Computed values

The reaction O-H* + SiHCl3 → O-SiHCl2* + HCl on dried amorphous SiO2, with strained, exposed Si and 1.4 free OH per nm² (1.45 nm² cell, gas at 10 Pa) was studied in transition-state theory on ωB97M-V//r2SCAN+rVV10 (remark: r2SCAN+rVV10 missed its lab check on sticking probabilities; a higher saddle may lie on the way; one patch of a glass that a learned potential made; the slab has a lower form; with estimated vibrations), where its log10[k(250 °C)/s⁻¹] for the adsorbed precursor state reacting equals 2.3.
Within transition-state theory on rev-vdW-DF2//r2SCAN+rVV10, the reaction Ru(EtCp)(dmpd) → Ru(EtCp)* + dmpd* (Ru(EtCp)(dmpd) = (2,4-dimethylpentadienyl)(ethylcyclopentadienyl)ruthenium) at a full inhibitor layer of butanethiol (bound by BuSH → C4H9S* + ½ H2; 5.6 per nm²), less one molecule per cell, on bare TiN(100) slab (1.78 nm² cell, gas at 10 Pa) (remark: not checked against measurements; from a constrained structure, not a true saddle; its electronic state is in doubt; the inhibitors move aside, over an unknown barrier; the reference layer relaxed to a lower form; with estimated vibrations) is found to have a log10[k(250 °C)/s⁻¹] for the adsorbed precursor state reacting of -70.1.
The reaction [C4H9S]* + Hf(NEtMe)4 → NEtMe* + [C4H9S]Hf(NEtMe)3 (Hf(NEtMe)4 = tetrakis(ethylmethylamido)hafnium) at a full inhibitor layer of butanethiol (bound by BuSH + OH* → C4H9S* + H2O; 3.3 per nm²) on a-HfO2 with an OH site density of 6.7 sites/nm² (1.19 nm² cell, gas at 10 Pa) was studied in transition-state theory on rev-vdW-DF2//r2SCAN+rVV10 (remark: not checked against measurements; from a constrained structure, not a true saddle; one patch of a glass that a learned potential made; with estimated vibrations), where its log10[k(250 °C)/s⁻¹] for the adsorbed precursor state reacting equals -2.2.
Within transition-state theory on ωB97M-V//r2SCAN+rVV10, the reaction [C4H7O2]* + Ru(EtCp)2 → EtCp* + [C4H7O2]Ru(EtCp) (Ru(EtCp)2 = bis(ethylcyclopentadienyl)ruthenium) at a full inhibitor layer of butanoic acid (bound by nPrCOOH + NH2* → C4H7O2* + NH3; 4.3 per nm²), less one molecule per cell, on amorphous Si3N4 with 4.3 NH2 and 4.3 NH per nm² (1.16 nm² cell, gas at 10 Pa) (remark: not checked against measurements; from a constrained structure, not a true saddle; its edge-sharing tetrahedra may be unusually reactive; one patch of a glass that a learned potential made; the slab has a lower form; with estimated vibrations) is found to have a log10[k(250 °C)/s⁻¹] for the adsorbed precursor state reacting of -38.9.